First-principles data

C (Fd-3m), Al on C's site next to N on C's site, charge -2, Cs symmetry | RPBE at r2SCAN's lattice | ⟨d(N–C)⟩ (defect N, 2 neighbors, 96-site cell, 1 k-point) 1.357 angstrom